Calculated properties

According to DFT (r2SCAN), an O vacancy with added 2 F near the interface of amorphous Al2O3 on amorphous InGaZn4O7 (6.4 Å into the amorphous InGaZn4O7 from interface 1) (remark: one site in one model; a lower structure may be missing; not checked against measurements) has a binding energy (positive if bound) relative to 2 separate atoms of interstitial F 7.0 Å into the amorphous InGaZn4O7 (Fermi level at the VBM of amorphous InGaZn4O7) of 1.36 eV and a binding energy (positive if bound) relative to 2 separate atoms of interstitial F 7.0 Å into the amorphous InGaZn4O7 (Fermi level at mid-gap of amorphous InGaZn4O7) of 1.36 eV.